crystal  space group  case  functional  remark  result
3C-SiC  F-43m  interstitial B  DD-RSH-CAM  a lower state may be missing; a charge may not be stable; this method missed its lab check on levels  zero-phonon line energy E_ZPL for capture of a hole by the defect with charge +2 1.53 eV; E_rel (h⁺ capture at q = +2) 0.74 eV; mean phonon energy ħω for hole capture at q = +2 69 meV; Huang–Rhys factor (lower bound) for hole capture in the +2 charge state 10.7; classical energy barrier for hole capture by multiphonon emission at charge +2 0.21 eV; PL band maximum ħω_max for radiative capture of a VBM hole in charge state +2 0.79 eV
monoclinic ZrO2  P21/c  interstitial Ru  DD-RSH-CAM  a lower state may be missing; this method missed its lab check on levels  zero-phonon line energy E_ZPL for capture of a hole by the defect with charge +1 3.59 eV; E_rel (h⁺ capture at q = +1) 1.82 eV; mean phonon energy ħω for hole capture at q = +1 41 meV; classical energy barrier for hole capture by multiphonon emission at charge +1 0.43 eV; PL band maximum ħω_max for radiative capture of a VBM hole in charge state +1 1.77 eV; emission bandwidth at 300 K for hole capture by a center of charge +1 0.79 eV